Relaxed structures from a DFT study of Ge on C's site at the 30° Shockley partial in C (Fd-3m)

They can include metastable forms and reference structures, such as a clean host or a free molecule. Learned potentials proposed many of the starting structures, and made any amorphous part.

The defect in the perfect supercell (C575Ge), relaxed in r2SCAN:
576
Lattice="13.0796 -12.3316 0 13.0796 12.3316 0 0 0 10.0687" pbc="T T T"
C 13.08 -10.788 0.001
C 14.532 -10.277 0.001
C 10.173 -8.73 0.001
C 14.53 -8.737 0.001
C 11.626 -8.218 0
C 15.98 -8.226 0.001
C 7.266 -6.677 0
C 11.624 -6.678 0
C 15.976 -6.685 0.003
C 8.719 -6.164 0
C 13.076 -6.166 0
C 17.423 -6.175 0.005
C 8.719 -4.623 0
C 13.074 -4.624 0.001
C 17.399 -4.625 0.021
C 5.814 -4.11 0
C 10.171 -4.11 0
C 14.524 -4.111 0.002
C 18.833 -4.121 0.016
C 5.814 -2.569 0
C 10.172 -2.57 0
C 14.528 -2.569 0.001
C 18.882 -2.561 -0.001
C 23.259 -2.562 0.008
C 2.908 -2.055 0
C 7.267 -2.056 0
C 11.625 -2.056 0
C 15.981 -2.054 0.001
C 20.336 -1.995 0.016
C 2.907 -0.515 0
C 7.267 -0.515 0
C 11.626 -0.516 0
C 15.984 -0.512 0.001
C 20.333 -0.475 0.021
C 24.711 -0.507 0.001
C 0.003 0.002 0.001
C 4.36 -0.002 0
C 8.72 -0.002 0
C 13.079 -0.002 0
C 17.436 0.004 0.001
C 21.802 0.019 0.005
C 4.358 1.538 0
C 8.72 1.538 0
C 13.081 1.539 0
C 17.438 1.546 0.001
C 21.801 1.553 0.003
C 10.175 2.05 0
C 5.812 2.051 0.001
C 14.534 2.055 0
C 18.89 2.064 0.002
C 23.255 2.064 0.001
C 5.809 3.589 0.001
C 10.178 3.588 0.002
C 14.535 3.596 0
C 18.892 3.602 0.001
C 7.265 4.104 0.002
C 11.631 4.105 0.001
C 15.987 4.111 0
C 20.346 4.115 0
C 7.261 5.643 0.008
C 11.634 5.646 0.002
C 15.989 5.653 0
C 8.745 6.126 0.04
C 13.086 6.163 0.001
C 17.441 6.168 0
C 13.089 7.706 0.002
C 17.442 7.708 0
C 10.219 8.21 0.04
C 14.539 8.221 0
C 14.536 9.763 0
C 11.631 10.28 0.002
C 8.829 7.63 0.181
C 12.353 -10.274 1.259
C 12.352 -8.734 1.259
C 16.71 -8.738 1.259
C 9.446 -8.217 1.259
C 13.803 -8.222 1.259
C 9.445 -6.677 1.259
C 13.801 -6.681 1.26
C 18.159 -6.685 1.261
C 6.54 -6.163 1.258
C 10.898 -6.165 1.259
C 15.251 -6.168 1.261
C 6.541 -4.623 1.258
C 10.897 -4.624 1.259
C 15.244 -4.625 1.265
C 19.614 -4.632 1.264
C 7.993 -4.11 1.258
C 12.349 -4.111 1.259
C 16.688 -4.112 1.268
C 21.088 -4.122 1.31
C 3.635 -2.569 1.258
C 7.993 -2.569 1.258
C 12.351 -2.57 1.259
C 16.705 -2.568 1.261
C 21.078 -2.561 1.264
C 5.088 -2.055 1.258
C 9.446 -2.056 1.258
C 13.803 -2.056 1.259
C 18.161 -2.052 1.26
C 22.53 -2.049 1.263
C 0.73 -0.513 1.259
C 5.087 -0.515 1.259
C 9.447 -0.516 1.258
C 13.805 -0.515 1.259
C 18.162 -0.507 1.261
C 22.528 -0.506 1.261
C 2.181 0 1.259
C 6.54 -0.002 1.259
C 10.9 -0.003 1.258
C 15.258 0.001 1.259
C 19.613 0.024 1.268
C 23.982 0.005 1.26
C 2.18 1.541 1.259
C 6.54 1.537 1.259
C 10.902 1.536 1.259
C 15.259 1.542 1.259
C 23.98 1.546 1.259
C 19.615 1.556 1.265
C 7.993 2.05 1.26
C 3.632 2.053 1.259
C 12.355 2.052 1.259
C 16.712 2.058 1.259
C 21.072 2.064 1.261
C 7.995 3.588 1.262
C 12.357 3.592 1.259
C 16.713 3.599 1.259
C 21.072 3.603 1.26
C 5.083 4.106 1.26
C 9.456 4.089 1.27
C 13.81 4.109 1.259
C 18.166 4.115 1.259
C 9.461 5.614 1.278
C 13.812 5.65 1.259
C 18.167 5.655 1.259
C 6.536 6.159 1.263
C 10.914 6.155 1.266
C 15.264 6.166 1.259
C 10.941 7.706 1.278
C 15.265 7.707 1.259
C 12.376 8.219 1.27
C 16.716 8.222 1.258
C 12.361 9.764 1.262
C 13.811 10.278 1.26
C 13.08 -10.789 2.518
C 14.533 -10.277 2.518
C 10.172 -8.732 2.518
C 14.531 -8.736 2.518
C 11.625 -8.22 2.518
C 15.983 -8.223 2.518
C 7.266 -6.676 2.517
C 11.623 -6.679 2.518
C 15.981 -6.682 2.518
C 8.719 -6.164 2.517
C 13.075 -6.166 2.518
C 17.434 -6.168 2.519
C 8.719 -4.623 2.517
C 13.073 -4.625 2.519
C 17.431 -4.626 2.519
C 5.815 -4.11 2.517
C 10.171 -4.11 2.517
C 14.523 -4.111 2.52
C 18.888 -4.112 2.518
C 5.814 -2.569 2.517
C 10.172 -2.57 2.517
C 14.528 -2.569 2.518
C 18.892 -2.568 2.517
C 23.258 -2.567 2.52
C 2.91 -2.055 2.517
C 7.267 -2.056 2.517
C 11.625 -2.057 2.517
C 15.982 -2.054 2.518
C 20.346 -2.05 2.518
C 2.908 -0.514 2.517
C 7.267 -0.516 2.517
C 11.626 -0.517 2.517
C 15.984 -0.512 2.518
C 20.345 -0.505 2.519
C 24.709 -0.511 2.518
C 0.002 0.001 2.518
C 4.361 -0.001 2.517
C 8.72 -0.003 2.517
C 13.079 -0.002 2.517
C 17.436 0.003 2.518
C 21.8 0.006 2.519
C 4.36 1.54 2.517
C 8.721 1.536 2.518
C 13.081 1.538 2.517
C 17.438 1.545 2.518
C 21.799 1.547 2.518
C 10.177 2.045 2.52
C 5.813 2.052 2.518
C 14.534 2.054 2.517
C 18.89 2.065 2.52
C 23.253 2.059 2.518
C 5.812 3.593 2.518
C 10.18 3.58 2.522
C 14.536 3.595 2.517
C 18.891 3.603 2.519
C 7.266 4.104 2.518
C 11.633 4.103 2.52
C 15.988 4.111 2.517
C 20.345 4.115 2.518
C 7.266 5.645 2.52
C 11.636 5.645 2.521
C 15.99 5.652 2.517
C 8.724 6.154 2.526
C 13.089 6.163 2.52
C 17.442 6.168 2.517
C 8.722 7.706 2.547
C 13.097 7.707 2.522
C 17.443 7.708 2.517
C 10.185 8.221 2.526
C 14.544 8.221 2.52
C 14.538 9.763 2.518
C 11.632 10.278 2.518
C 12.353 -10.275 3.776
C 12.352 -8.734 3.776
C 16.711 -8.737 3.776
C 9.445 -8.218 3.776
C 13.804 -8.221 3.776
C 9.445 -6.678 3.776
C 13.802 -6.68 3.776
C 18.163 -6.682 3.776
C 6.54 -6.163 3.776
C 10.897 -6.165 3.776
C 15.255 -6.167 3.776
C 6.541 -4.623 3.776
C 10.896 -4.624 3.776
C 15.253 -4.625 3.776
C 19.617 -4.627 3.776
C 7.993 -4.11 3.776
C 12.347 -4.111 3.776
C 16.707 -4.112 3.776
C 21.077 -4.113 3.776
C 3.637 -2.568 3.776
C 7.993 -2.569 3.776
C 12.35 -2.57 3.776
C 16.71 -2.569 3.776
C 21.074 -2.566 3.776
C 5.088 -2.055 3.776
C 9.446 -2.057 3.776
C 13.803 -2.055 3.776
C 18.165 -2.054 3.776
C 22.529 -2.052 3.776
C 0.729 -0.513 3.776
C 5.087 -0.515 3.776
C 9.447 -0.517 3.776
C 13.805 -0.515 3.776
C 18.165 -0.511 3.776
C 22.527 -0.51 3.776
C 2.181 0 3.776
C 6.54 -0.002 3.776
C 10.901 -0.005 3.776
C 15.258 0.001 3.776
C 19.618 0.006 3.776
C 23.981 0.003 3.776
C 2.18 1.541 3.776
C 6.54 1.538 3.776
C 10.903 1.532 3.776
C 15.259 1.542 3.776
C 19.618 1.548 3.776
C 23.98 1.544 3.776
C 3.633 2.054 3.776
C 7.994 2.05 3.776
C 12.356 2.05 3.776
C 16.712 2.058 3.776
C 21.072 2.06 3.776
C 7.994 3.59 3.776
C 12.359 3.59 3.776
C 16.713 3.599 3.776
C 21.072 3.601 3.776
C 5.085 4.108 3.776
C 9.451 4.099 3.776
C 13.811 4.108 3.776
C 18.166 4.116 3.776
C 9.451 5.641 3.776
C 13.814 5.649 3.776
C 18.167 5.655 3.776
C 6.538 6.162 3.776
C 10.907 6.161 3.776
C 15.266 6.165 3.776
C 10.912 7.706 3.776
C 15.27 7.708 3.776
C 12.365 8.22 3.776
C 16.719 8.222 3.776
C 12.359 9.764 3.776
C 13.811 10.277 3.776
C 13.08 -10.789 5.034
C 14.533 -10.277 5.034
C 10.172 -8.732 5.034
C 14.531 -8.736 5.034
C 11.625 -8.22 5.034
C 15.983 -8.223 5.034
C 7.266 -6.676 5.034
C 11.623 -6.679 5.034
C 15.981 -6.682 5.033
C 8.719 -6.164 5.034
C 13.075 -6.166 5.034
C 17.434 -6.168 5.033
C 8.719 -4.623 5.034
C 13.073 -4.625 5.033
C 17.431 -4.626 5.032
C 5.815 -4.11 5.035
C 10.171 -4.11 5.034
C 14.523 -4.111 5.032
C 18.888 -4.112 5.033
C 5.814 -2.569 5.035
C 10.172 -2.57 5.035
C 14.528 -2.569 5.033
C 18.892 -2.568 5.035
C 23.258 -2.567 5.031
C 2.91 -2.055 5.034
C 7.267 -2.056 5.034
C 11.625 -2.057 5.035
C 15.982 -2.054 5.033
C 20.346 -2.05 5.033
C 2.908 -0.514 5.034
C 7.267 -0.516 5.034
C 11.626 -0.517 5.035
C 15.984 -0.512 5.033
C 20.345 -0.505 5.032
C 24.709 -0.511 5.034
C 0.002 0.001 5.034
C 4.361 -0.001 5.034
C 8.72 -0.003 5.034
C 13.079 -0.002 5.035
C 17.436 0.003 5.033
C 21.8 0.006 5.033
C 4.36 1.54 5.034
C 8.721 1.536 5.034
C 13.081 1.538 5.034
C 17.438 1.545 5.033
C 21.799 1.547 5.033
C 10.177 2.045 5.032
C 5.813 2.052 5.034
C 14.534 2.054 5.034
C 18.89 2.065 5.032
C 23.253 2.059 5.034
C 5.812 3.593 5.034
C 10.18 3.58 5.03
C 14.536 3.595 5.034
C 18.891 3.603 5.033
C 7.266 4.104 5.033
C 11.633 4.103 5.032
C 15.988 4.111 5.034
C 20.345 4.115 5.034
C 7.266 5.645 5.031
C 11.636 5.645 5.031
C 15.99 5.652 5.035
C 8.724 6.154 5.026
C 13.089 6.163 5.032
C 17.442 6.168 5.035
C 8.722 7.706 5.005
C 13.097 7.707 5.03
C 17.443 7.708 5.035
C 10.185 8.221 5.026
C 14.544 8.221 5.032
C 14.538 9.763 5.034
C 11.632 10.278 5.033
C 21.088 -4.122 6.242
C 12.353 -10.274 6.292
C 12.352 -8.734 6.292
C 16.71 -8.738 6.292
C 9.446 -8.217 6.292
C 13.803 -8.222 6.292
C 9.445 -6.677 6.293
C 13.801 -6.681 6.292
C 18.159 -6.685 6.29
C 6.54 -6.163 6.293
C 10.898 -6.165 6.293
C 15.251 -6.168 6.29
C 6.541 -4.623 6.293
C 10.897 -4.624 6.293
C 15.244 -4.625 6.287
C 19.614 -4.632 6.287
C 7.993 -4.11 6.293
C 12.349 -4.111 6.292
C 16.688 -4.112 6.283
C 3.635 -2.569 6.293
C 7.993 -2.569 6.293
C 12.351 -2.57 6.293
C 16.705 -2.568 6.29
C 21.078 -2.561 6.287
C 5.088 -2.055 6.293
C 9.446 -2.056 6.293
C 13.803 -2.056 6.292
C 18.161 -2.052 6.292
C 22.53 -2.049 6.289
C 0.73 -0.513 6.292
C 5.087 -0.515 6.293
C 9.447 -0.516 6.293
C 13.805 -0.515 6.293
C 18.162 -0.507 6.29
C 22.528 -0.506 6.29
C 2.181 0 6.293
C 6.54 -0.002 6.293
C 10.9 -0.003 6.293
C 15.258 0.001 6.293
C 19.613 0.024 6.283
C 23.982 0.005 6.292
C 2.18 1.541 6.292
C 6.54 1.537 6.292
C 10.902 1.536 6.293
C 15.259 1.542 6.293
C 23.98 1.546 6.292
C 19.615 1.556 6.287
C 7.993 2.05 6.292
C 3.632 2.053 6.292
C 12.355 2.052 6.293
C 16.712 2.058 6.293
C 21.072 2.064 6.29
C 7.995 3.588 6.29
C 12.357 3.592 6.292
C 16.713 3.599 6.293
C 21.072 3.603 6.292
C 5.083 4.106 6.292
C 9.456 4.089 6.281
C 13.81 4.109 6.293
C 18.166 4.115 6.293
C 9.461 5.613 6.273
C 13.812 5.65 6.292
C 18.167 5.655 6.293
C 6.536 6.159 6.289
C 10.914 6.155 6.285
C 15.264 6.166 6.293
C 10.941 7.706 6.274
C 15.265 7.707 6.293
C 12.376 8.219 6.281
C 16.716 8.222 6.293
C 12.361 9.764 6.29
C 13.811 10.278 6.292
C 8.829 7.63 7.371
C 15.976 -6.685 7.549
C 17.423 -6.175 7.546
C 17.399 -4.625 7.531
C 14.524 -4.111 7.55
C 18.832 -4.121 7.536
C 23.259 -2.562 7.544
C 20.336 -1.995 7.536
C 20.333 -0.475 7.531
C 21.802 0.019 7.546
C 21.801 1.553 7.549
C 18.89 2.064 7.55
C 10.178 3.588 7.549
C 7.265 4.104 7.549
C 7.261 5.643 7.544
C 11.634 5.646 7.549
C 8.745 6.126 7.511
C 13.089 7.706 7.549
C 10.219 8.21 7.512
C 11.631 10.28 7.549
C 13.08 -10.788 7.551
C 14.532 -10.277 7.551
C 10.173 -8.73 7.551
C 14.53 -8.737 7.551
C 11.626 -8.218 7.551
C 15.98 -8.226 7.551
C 7.266 -6.677 7.551
C 11.624 -6.678 7.551
C 8.719 -6.164 7.551
C 13.076 -6.166 7.551
C 8.719 -4.623 7.552
C 13.074 -4.624 7.551
C 5.814 -4.11 7.552
C 10.171 -4.11 7.551
C 5.814 -2.569 7.552
C 10.172 -2.57 7.551
C 14.528 -2.569 7.551
C 18.882 -2.561 7.552
C 2.908 -2.055 7.551
C 7.267 -2.056 7.552
C 11.625 -2.056 7.551
C 15.981 -2.054 7.551
C 2.907 -0.515 7.551
C 7.267 -0.515 7.551
C 11.626 -0.516 7.552
C 15.984 -0.512 7.551
C 24.71 -0.507 7.55
C 0.003 0.002 7.551
C 4.36 -0.002 7.551
C 8.72 -0.002 7.552
C 13.079 -0.001 7.551
C 17.436 0.004 7.551
C 4.358 1.538 7.551
C 8.72 1.538 7.551
C 13.081 1.539 7.551
C 17.438 1.546 7.551
C 10.176 2.05 7.551
C 5.812 2.051 7.551
C 14.534 2.055 7.551
C 23.255 2.064 7.551
C 5.809 3.589 7.551
C 14.535 3.596 7.551
C 18.892 3.602 7.551
C 11.631 4.105 7.551
C 15.987 4.111 7.551
C 20.346 4.115 7.551
C 15.989 5.653 7.551
C 13.086 6.163 7.551
C 17.441 6.168 7.552
C 17.442 7.708 7.552
C 14.539 8.221 7.551
C 14.536 9.763 7.551
C 12.356 -10.269 8.81
C 12.354 -8.731 8.81
C 16.703 -8.748 8.81
C 9.446 -8.217 8.81
C 13.804 -8.22 8.81
C 9.445 -6.677 8.81
C 13.802 -6.68 8.81
C 18.139 -6.716 8.81
C 6.54 -6.164 8.81
C 10.898 -6.164 8.81
C 15.253 -6.168 8.81
C 19.57 -6.205 8.81
C 19.404 -4.701 8.81
C 6.54 -4.623 8.81
C 10.897 -4.624 8.81
C 15.248 -4.625 8.81
C 7.993 -4.11 8.81
C 12.349 -4.111 8.81
C 16.693 -4.11 8.81
Ge 21.071 -4.11 8.81
C 3.635 -2.569 8.81
C 7.993 -2.569 8.81
C 12.351 -2.57 8.81
C 16.704 -2.567 8.81
C 21.073 -2.34 8.81
C 5.087 -2.055 8.81
C 9.446 -2.056 8.81
C 13.803 -2.056 8.81
C 18.158 -2.049 8.81
C 22.546 -1.996 8.81
C 0.727 -0.514 8.81
C 5.087 -0.515 8.81
C 9.447 -0.516 8.81
C 13.805 -0.515 8.81
C 18.162 -0.506 8.81
C 22.551 -0.476 8.81
C 2.179 -0.002 8.81
C 6.54 -0.002 8.81
C 10.9 -0.003 8.81
C 15.258 0.001 8.81
C 19.613 0.019 8.81
C 23.992 0.022 8.81
C 2.177 1.538 8.81
C 6.54 1.539 8.81
C 10.901 1.537 8.81
C 15.259 1.542 8.81
C 19.616 1.553 8.81
C 23.987 1.555 8.81
C 3.628 2.048 8.81
C 7.994 2.053 8.81
C 12.355 2.052 8.81
C 16.712 2.058 8.81
C 21.072 2.063 8.81
C 7.994 3.594 8.81
C 12.356 3.593 8.81
C 16.713 3.599 8.81
C 21.072 3.602 8.81
C 5.07 4.091 8.81
C 9.451 4.104 8.81
C 13.809 4.109 8.81
C 18.166 4.115 8.81
C 9.458 5.643 8.81
C 13.811 5.651 8.81
C 18.167 5.655 8.81
C 10.909 6.159 8.81
C 15.263 6.166 8.81
C 10.912 7.699 8.81
C 15.264 7.707 8.81
C 12.36 8.219 8.81
C 16.716 8.222 8.81
C 12.355 9.762 8.81
C 13.808 10.276 8.81
